formula  space group  case  functional  ΔEf [eV per atom]
Ti2FeCo2Sb3 (titanium iron cobalt antimonide)  Cm  -  r2SCAN meta-GGA  -0.34
ScIn3Se6 (scandium indium selenide)  Pmm2  -  r2SCAN+rVV10  -0.99
Sr(VO)2(PO4)2  Fdd2  -  r2SCAN+U  -2.73
Ta3CoB4  Pmmm  no spin  r2SCAN meta-GGA  -0.67